When copper on the silicon site in 4H-SiC (4H phase, Si h-site, charge q = 0, 3 unpaired spins, defect density 1e20 cm⁻³, isotropic average) is calculated with HSE06 (partly with r2SCAN force constants) + T-matrix and Boltzmann transport (remark: the same calculation in r2SCAN missed its lab check; leaves out scattering by the defect's spin or reorientation; from a small supercell, whose images affect the defect strongly), the lattice thermal conductivity at 200 K is 347 W/(m K), the lattice thermal conductivity at 400 K is 148 W/(m K) and the lattice thermal conductivity at 600 K is 101 W/(m K).